Calculated properties

- cubic CoSi2 in Fm-3m, La on the Co site, rich limits set by the pure elements or spontaneous vacancies, ignoring other compounds: DFT-r2SCAN (remark: not checked against measurements) La impurity formation energy in the Co-rich limit, referenced to bulk La 4.72 eV, La impurity formation energy in the Si-rich limit, referenced to bulk La 3.49 eV
- hexagonal Pd2Si in P-62m, Ti on the Si site, the lowest of the inequivalent sites, rich limits set by the pure elements or spontaneous vacancies, ignoring other compounds: optB86b-vdW on r2SCAN geometries (remark: not checked against measurements) Ti impurity formation energy in the Pd-rich limit, referenced to bulk Ti -1.49 eV, Ti impurity formation energy in the Si-rich limit, referenced to bulk Ti 0.53 eV